Relaxed structures from a DFT study of interstitial H at the Σ3 (111)[1-10] symmetric tilt grain boundary in diamond-cubic Si

They can include metastable forms and reference structures, such as a clean host or a free molecule. Learned potentials proposed many of the starting structures, and made any amorphous part.

A periodic cell (HSi180, charge +1, net moment 1 μB), relaxed in r2SCAN:
181
Lattice="11.549 0 0 5.7745 10.0017 0 0 0 31.4711" pbc="T T T"
Si 3.838 1.106 1.188
Si 7.688 1.106 1.189
Si 11.537 1.106 1.188
Si 5.763 4.441 1.189
Si 9.611 4.44 1.19
Si 13.461 4.44 1.189
Si 7.688 7.774 1.188
Si 11.537 7.773 1.188
Si 15.387 7.774 1.189
Si 3.834 3.329 1.978
Si 7.683 3.328 1.981
Si 11.534 3.328 1.98
Si 5.76 6.662 1.98
Si 9.609 6.662 1.98
Si 13.459 6.662 1.979
Si 7.684 9.996 1.979
Si 11.534 9.995 1.978
Si 15.384 9.996 1.98
Si 3.835 3.329 4.331
Si 7.684 3.327 4.336
Si 11.535 3.328 4.334
Si 5.762 6.662 4.334
Si 9.611 6.661 4.334
Si 13.46 6.662 4.333
Si 7.687 9.996 4.333
Si 11.536 9.994 4.331
Si 15.386 9.996 4.334
Si 1.91 2.217 5.117
Si 5.755 2.214 5.117
Si 9.608 2.216 5.12
Si 7.684 5.549 5.12
Si 3.835 5.55 5.118
Si 11.534 5.55 5.119
Si 5.76 8.884 5.118
Si 9.61 8.884 5.117
Si 13.459 8.884 5.118
Si 1.91 2.218 7.472
Si 5.751 2.212 7.474
Si 9.607 2.217 7.477
Si 7.684 5.548 7.477
Si 3.835 5.551 7.474
Si 11.535 5.551 7.476
Si 5.762 8.885 7.475
Si 9.611 8.883 7.472
Si 13.46 8.884 7.474
Si 3.824 1.099 8.266
Si 7.677 1.106 8.256
Si 11.535 1.107 8.257
Si 5.756 4.433 8.256
Si 9.609 4.439 8.262
Si 13.459 4.44 8.261
Si 7.686 7.773 8.257
Si 11.534 7.773 8.261
Si 15.385 7.774 8.26
Si 3.819 1.096 10.628
Si 7.672 1.109 10.61
Si 11.534 1.111 10.612
Si 5.756 4.427 10.61
Si 9.611 4.441 10.619
Si 13.461 4.442 10.617
Si 7.69 7.77 10.611
Si 11.537 7.774 10.617
Si 15.387 7.775 10.616
Si 9.604 0.006 11.379
Si 3.828 3.319 11.405
Si 7.684 3.328 11.401
Si 11.536 3.331 11.405
Si 5.766 6.652 11.379
Si 9.613 6.663 11.405
Si 13.463 6.664 11.403
Si 7.659 9.981 11.425
Si 11.522 9.995 11.405
Si 9.57 0.048 13.721
Si 5.786 6.601 13.721
Si 3.822 3.302 13.759
Si 7.685 3.328 13.756
Si 11.546 3.344 13.76
Si 9.63 6.663 13.76
Si 13.49 6.679 13.756
Si 7.636 9.967 13.787
Si 11.507 9.997 13.759
Si 5.757 2.215 14.55
Si 3.849 5.527 14.534
Si 11.563 5.567 14.55
Si 13.447 8.908 14.534
Si 1.891 2.192 14.56
Si 9.616 2.244 14.55
Si 7.711 5.543 14.55
Si 5.549 8.763 14.643
Si 9.578 8.88 14.56
H 15.874 8.056 15.422
Si 1.944 2.247 16.933
Si 5.783 2.23 16.925
Si 9.635 2.234 16.924
Si 3.875 5.586 16.909
Si 7.714 5.563 16.924
Si 11.564 5.567 16.924
Si 9.653 8.898 16.933
Si 13.51 8.9 16.91
Si 5.832 8.925 16.999
Si 1.986 0.037 17.744
Si 5.81 0.007 17.711
Si 9.653 0.017 17.724
Si 7.712 3.342 17.714
Si 11.563 3.347 17.717
Si 3.873 3.363 17.711
Si 5.803 6.685 17.724
Si 9.641 6.675 17.717
Si 13.495 6.681 17.706
Si 1.945 0.013 20.094
Si 5.788 0.006 20.068
Si 9.634 0.012 20.077
Si 3.86 3.345 20.068
Si 7.707 3.34 20.07
Si 11.558 3.343 20.071
Si 5.788 6.673 20.077
Si 9.635 6.673 20.071
Si 13.487 6.677 20.063
Si 3.872 1.125 20.864
Si 7.71 1.12 20.861
Si 11.562 1.123 20.86
Si 5.786 4.452 20.86
Si 9.634 4.452 20.857
Si 13.486 4.456 20.853
Si 7.715 7.787 20.86
Si 11.563 7.786 20.853
Si 15.412 7.788 20.854
Si 3.86 1.119 23.219
Si 7.704 1.116 23.216
Si 11.555 1.117 23.216
Si 5.779 4.45 23.216
Si 9.628 4.449 23.213
Si 13.478 4.451 23.211
Si 7.706 7.784 23.216
Si 11.554 7.783 23.211
Si 15.403 7.784 23.211
Si 1.933 2.229 23.999
Si 5.784 2.229 24.006
Si 9.63 2.228 24.001
Si 3.855 5.562 23.999
Si 7.705 5.562 24.001
Si 11.555 5.561 23.998
Si 5.781 8.896 23.998
Si 9.633 8.896 23.999
Si 13.48 8.895 23.999
Si 1.923 2.225 26.355
Si 5.773 2.225 26.36
Si 9.622 2.224 26.356
Si 3.847 5.558 26.355
Si 7.697 5.558 26.356
Si 11.546 5.558 26.354
Si 5.772 8.892 26.355
Si 9.623 8.892 26.355
Si 13.472 8.891 26.355
Si 1.925 0.002 27.14
Si 5.775 0.002 27.142
Si 9.624 0.002 27.141
Si 3.849 3.337 27.142
Si 7.7 3.336 27.143
Si 11.549 3.336 27.141
Si 5.774 6.67 27.141
Si 9.624 6.67 27.141
Si 13.473 6.669 27.141
Si 3.839 3.332 29.496
Si 7.69 3.332 29.497
Si 11.539 3.332 29.495
Si 5.764 6.666 29.495
Si 9.614 6.666 29.495
Si 13.463 6.666 29.495
Si 7.689 10 29.494
Si 11.539 9.999 29.496
Si 15.389 9.999 29.495
Si 3.843 1.11 30.285
Si 7.693 1.11 30.286
Si 11.542 1.11 30.286
Si 5.768 4.444 30.286
Si 9.617 4.444 30.287
Si 13.466 4.444 30.286
Si 7.692 7.778 30.286
Si 11.542 7.777 30.286
Si 15.391 7.777 30.286
